Computed values

* Al2O3 on In0.5Ga0.5As(001) (cation-term.), As atom (bonded to 1 Si at 2.41 Å, 1 Ga at 2.61 Å and 2 In at 2.67 to 2.73 Å; bonded to the added Si; 1.9 Å into the In0.5Ga0.5As from the interface) at a Ga dangling bond (backed by two As and one O) with Si in place of the Ga (charge +2; 0.9 Å into the In0.5Ga0.5As from the interface) in a stack: PBEsol ΔSCF on HSE06 geometries (remark: atoms' shifts narrowly missed their lab check; one small model of the interface; the alloy is an ordered stand-in; includes a wider rearrangement of the stack; the defect has rebonded away from its first site) core-level As 3d binding-energy shift (relative to the same atom without the defect) 0.78 eV, initial-state part of the As 3d shift (relative to the same atom without the defect) 0.90 eV, final-state (screening) part of the As 3d shift (relative to the same atom without the defect) -0.12 eV
* zinc-blende AlAs, complex of substitutional beryllium on the aluminum site and an arsenic vacancy, charge 0, atom: As with 1 Be at 2.22 Å and 3 Al at 2.45 to 2.46 Å, 2.2 Å from the defect: HSE06 ΔSCF on r2SCAN geometries (remark: such values missed their lab check; one k-point can split like atoms by about 0.3 eV) core-level As 3d binding-energy shift (relative to the perfect crystal) -0.13 eV